When neutral arsenic on the lithium site (As_Li) in AsK2Li in Cmcm, No. 63 (32-site supercell, all Δμ = 0 relative to the elemental phases) is calculated with r2SCAN+D4, the defect formation energy is 0.61 eV.
When the neutral strontium vacancy (V_Sr) (site 3 of 7) in ordered Ba0.0625Sr0.9375 in P4/mmm, No. 123 (32-atom host supercell, Sr-rich regime) is calculated with r2SCAN+SOC (remark: doubtful: it includes the strain energy of another functional's geometry), the defect formation energy is 1.17 eV.
We ran r²SCAN on the neutral gold vacancy (V_Au) in AuMg4PdPt2 in R-3m, No. 166 (32-site supercell, all Δμ = 0 relative to the elemental phases) and found that its defect formation energy is 0.90 eV.
When the neutral silver vacancy (V_Ag) (next to 4 Ag and 8 Au) in Ag5Au7 in C2/m, No. 12 (36-atom host supercell, Au-rich regime) is calculated with r2SCAN-L (remark: doubtful: it includes the strain energy of another functional's geometry), the defect formation energy is 0.42 eV.
We ran LDA on the neutral selenium vacancy (V_Se) (site 1 of 6) in MoSe6TaW in Cm, No. 8 (27-site supercell, all Δμ = 0 relative to the elemental phases) (remark: doubtful: it includes the strain energy of another functional's geometry) and found that its defect formation energy is 3.18 eV.
We ran rev-vdW-DF2 on the neutral silicon vacancy (V_Si) (site 5 of 7) in Si7Sn5 in Pmm2, No. 25 (24-atom host supercell, Sn-rich regime) (remark: doubtful: it includes the strain energy of another functional's geometry) and found that its defect formation energy is 2.03 eV.
We ran optB88-vdW on a neutral V-on-Ta antisite in VTaO4 in P2/c (24-atom cell, from the pure elements) (remark: doubtful: it includes the strain energy of another functional's geometry) and found that its defect formation energy is 1.35 eV.
When a neutral Sn vacancy in ScZnSn in Pnma (24-atom cell, from the pure elements) is calculated with r²SCAN, the defect formation energy is 1.29 eV.
We ran GGA-PBEsol on the neutral nitrogen vacancy (V_N) in GaLaNPd in P4/nmm, No. 129 (32-site supercell, all Δμ = 0 relative to the elemental phases) and found that its defect formation energy is 2.32 eV.
When the neutral hafnium vacancy (V_Hf) in AsHfPZr in P-6m2, No. 187 (32-site supercell, all Δμ = 0 relative to the elemental phases) is calculated with SevenNet-l3i5 (machine-learned potential), the defect formation energy is 2.86 eV.
When neutral vanadium on the nickel site in Ni2O7PV in Cm, No. 8 (33-site supercell, all Δμ = 0 relative to the elemental phases) is calculated with HSE, the defect formation energy is -3.19 eV.
We ran HSE on the neutral magnesium vacancy (V_Mg) in CMgY3 in Pm-3m, No. 221 (40-site supercell, all Δμ = 0 relative to the elemental phases) (remark: doubtful: it includes the strain energy of another functional's geometry) and found that its defect formation energy is 1.48 eV.
When neutral tellurium on the germanium site (Te_Ge) (site 5 of 6) in Ge6STe5 in P1, No. 1 (24-site supercell, all Δμ = 0 relative to the elemental phases) is calculated with PET-OMat-S (machine-learned potential), the defect formation energy is 0.82 eV.
We ran HSE06+D3(BJ) on a neutral Se vacancy (site 5 of 9) in Hf4TaSSe9 in P1 (30-atom cell, from the pure elements) (remark: doubtful: it includes the strain energy of another functional's geometry) and found that its defect formation energy is 3.43 eV.
When a neutral Ba interstitial in Ba2Sr7 in P-3m1 (36-atom cell, Ba-rich) is calculated with optPBE-vdW (remark: doubtful: it includes the strain energy of another functional's geometry), the defect formation energy is 1.24 eV.
When neutral selenium on the zirconium site (Se_Zr) in WC-type SeZr (54-atom host supercell, Se-rich regime) is calculated with GGA-PBEsol, the defect formation energy is 1.29 eV.
We ran PBEsol+D3(BJ) on the neutral indium vacancy (V_In) in Al3AsInP3 in R3m, No. 160 (32-site supercell, all Δμ = 0 relative to the elemental phases) (remark: doubtful: it includes the strain energy of another functional's geometry) and found that its defect formation energy is 4.16 eV.
When neutral ruthenium on the chromium site (Ru_Cr) in CrN2Nb2Ru in P4mm, No. 99 (24-site supercell, all Δμ = 0 relative to the elemental phases) is calculated with HSE (remark: doubtful: it includes the strain energy of another functional's geometry), the defect formation energy is -0.35 eV.
We ran LDA on a neutral Ge vacancy (site 2 of 5) in Si8Ge5Sn3 in P1 (32-atom cell, from the pure elements) (remark: doubtful: it includes the strain energy of another functional's geometry) and found that its defect formation energy is 2.95 eV.
We ran MS-B86bl on the neutral arsenic vacancy (V_As) (site 1 of 3) in As2Te in P-3m1, No. 164 (63-atom host supercell, Te-rich regime) (remark: doubtful: it includes the strain energy of another functional's geometry) and found that its defect formation energy is 1.35 eV.
We ran GGA-PBEsol on neutral iron on the gold site (Fe_Au) in AuFe2Hf5 in I4/mcm, No. 140 (32-site supercell, all Δμ = 0 relative to the elemental phases) and found that its defect formation energy is 1.40 eV.
We ran HSE on the neutral selenium vacancy (V_Se) in a sheet of Hf2Se6Sn (36-site supercell, all Δμ = 0 relative to the elemental phases) and found that its defect formation energy is 1.36 eV.
We ran PET-MAD-S 1.6 (machine-learned potential) on the neutral nitrogen vacancy (V_N) in NTiZr in C2/m, No. 12 (36-site supercell, all Δμ = 0 relative to the elemental phases) and found that its defect formation energy is 4.37 eV.
When the neutral hafnium vacancy (V_Hf) (site 1 of 2) in Hf3PtSe8 in C2/m, No. 12 (36-site supercell, all Δμ = 0 relative to the elemental phases) is calculated with SOGGA (remark: doubtful: it includes the strain energy of another functional's geometry), the defect formation energy is 5.97 eV.